First-principles data

A neutral vacant Ge site (site 2 of 3) in Ti$_{4}$Nb$_{4}$Si$_{5}$Ge$_{3}$ in Pm (32-atom host supercell, chemical potentials taken from the elemental phases) was studied in r²SCAN+SOC (remark: doubtful: it includes the strain energy of another functional's geometry), where its energy of formation equals 2.11 eV.
Experimentally, Ru (hcp, P63/mmc) has a work function of 4.71 eV (298 K). The (11-20) surface of Ru in R-3m (6.7 Å film) was studied in DFT (LDA), where its WF equals 4.82 eV.
Within DFT-r2SCAN, a (010) slab of IrGa$_{2}$O$_{6}$ (≈10-Å-thick layer with the outermost O substituted by S, indices in the ordered crystal's lattice basis) (remark: doubtful) is found to have a WF of 6.29 eV.
A neutral Te-on-Pd antisite (12-fold site) in a sheet of Pd$_{5}$SnTe$_{2}$ (32-atom supercell) was studied in DFT-HSE06, where its WF equals 4.57 eV.
A neutral Zn-on-Cd antisite in Cd$_{2}$Zn$_{3}$SSe$_{4}$ in C2 (40-atom host supercell, chemical potentials taken from the elemental phases) was studied in DFT-HSE06, where its energy of formation equals -0.19 eV.
Within HISS, a (001)-oriented MnCo$_{4}$Ge$_{6}$ surface in I-42m (12.8 Å thin film) (remark: doubtful) is found to have a WF of 5.52 eV.
Within DFT (LDA), a free-standing 2D crystal of GeSSe in Pmm2 (3 layers thick) (remark: doubtful) is found to have a WF of 4.54 eV.
Within DFT (LDA), the (110) surface of RbKAu2 in Amm2 (10.0 Å film) is found to have a calculated E$_{g}$ of 0.49 eV.
A substitutional Cd impurity at the Ag site in Rb$_{3}$KAg$_{2}$P$_{2}$ in Pm (site fraction 1/8) was studied in DFT (LDA) (remark: doubtful: it includes the strain energy of another functional's geometry), where its ΔE$_{sub}$ equals 0.72 eV.
Within SOGGA11, Ni substituting for Pt (4-fold site) in Sr2RuPt3Ge4 in P-4m2 (1 in 9) is found to have a ΔE$_{sub}$ of 0.78 eV.
Au$_{4}$Al$_{3}$ in I4/mmm was studied in SevenNet-0 (machine-learned potential), where its formation enthalpy equals -0.34 eV/atom.
Ca$_{2}$LaCu$_{4}$Si$_{4}$ in Immm was studied in DFT-PBEsol, where its density of states within about 0.4 eV of the Fermi energy equals 0.456 states/eV per atom.